compound & symmetry & theory & remark & theoretical E_CBM − E_VBM over the mesh k-points only (may exceed the true E_g, taken as 0 if below 0.1 eV) [eV] \\
\hline
Ti3CrGaAl11 & No. 99 & PBE & - & 0.00 \\
Lu2Mn21C6 & No. 225 & PBE & - & 0.00 \\
RbCr3P5O19 & No. 8 & r2SCAN & - & 0.00 \\
Li3Mn3O4F4 & No. 12 & r2SCAN & - & 0.88 \\
V3Cr3B & No. 227 & PBE & - & 0.00 \\
SrCoNiF7 & No. 5 & PBE+U & - & 1.64 \\
FeAs2CrP6 & No. 15 & PBE & - & 0.00 \\
huntite-type GdGa3B4O12 & - & PBE+U & - & 4.31 \\
Dy3Fe4Ni9B2 & P6/mmm & PBE & 4f levels left out & 0.00 \\
BaV2Nb2O9 & No. 36 & r2SCAN & - & 0.53 \\
Gd2NiGa10 & No. 139 & PBE+U & - & 0.00 \\
SrCoCrF7 & C2 & r2SCAN & - & 1.85 \\
HoFeCo3B & No. 191 & PBE & 4f levels left out & 0.00 \\
Na2BaV2O7 & No. 63 & PBE+U & - & 0.41 \\
HfCoP & No. 62 & PBE & - & 0.00 \\
Ho9VRe3Pb & No. 194 & PBE & 4f levels left out & 0.00 \\